Computed values

formula  case  theory  remark  contribution of the assigned motion to the band [%]
α-cristobalite SiO2(101) with 4.9 single silanols per nm²  band of the rock of SiH2 bonded to I and O (mixed with the twist of SiH2 bonded to I and O; skeletal bend at SiH2 bonded to I and O; one mode per cell) at the reacting site after the step O-H* + SiH2I2 → O-SiH2I* + HI, 1.6 nm² cell  r²SCAN+rVV10  the product may have lower forms  61